Computed values

| Formula | Symmetry | Case | Functional | Remark | Result |
|---|---|---|---|---|---|
| PbCaZr2O6 | P4/mmm, no. 123 | - | LAK | doubtful | hole mass (harmonic mean over directions) 1.874 m_e |
| NiBr2 | - | free-standing 2D crystal | HSE | - | electron affinity 3.86 eV |
| BaSrTi2O6 | P4/mmm, no. 123 | -1.5% biaxial strain in the (110) plane | GGA-PBEsol | - | hole mass (harmonic mean over directions) 1.162 m_e; energy relative to the unstrained cell 7.190 meV/atom; mean in-plane stress, positive in tension -6.097 GPa |
| Re2SSe3 | - | sheet | HSE | - | calculated band gap 0.00 eV |